Calculated properties

Formula	Space group	Theory	Remark	Result
cubic Ca6HfS8	Fm-3m, no. 225	DFT (PBEsol)	-	Poisson's ratio (Hill average) 0.227; longitudinal speed of sound in a polycrystal 5.682 km/s; transverse speed of sound in a polycrystal 3.378 km/s; elastic Debye temperature 390.1 K
tetragonal AgLaPt	P4/nmm, no. 129	r²SCAN+SOC	-	volume 22.7 Å³ per atom
tetragonal ordered Sc0.8Ga0.2N	I4/m, no. 87	DFT (PBEsol)	-	elastic constant C13 121.5 GPa; elastic constant C33 388.7 GPa; elastic constant C44 161.2 GPa; Poisson's ratio (Hill average) 0.225; longitudinal speed of sound in a polycrystal 9.060 km/s; transverse speed of sound in a polycrystal 5.395 km/s
orthorhombic Cs2TaNbO6	Imm2, no. 44	DFT (PBEsol)	doubtful: it relaxed to a cell whose proportions differ from the given one's by over 8%	mean electron mass 1.94 electron masses